First-principles data

formula & case & theory & remark & ΔE$_{vac}$ vs. the unmodified surface (referenced to the potential deep in the slab) [eV] \\
\hline
Ge(100)-(2×1) with each dimer capped by two H, one per atom, plus 3.1 adsorbed O per nm² & 1.28 nm² cell & RPBE//r²SCAN+rVV10 & a rebuilt layer, which a real surface needn't reach; r2SCAN+rVV10 missed its lab check on level shifts & 0.17 \\